Calculated properties

[r2SCAN+rVV10] YAgBi2 (P4/nmm): product of resistivity and electron mean free path along the least favourable axis = 39.7 ×10⁻¹⁶ Ω m²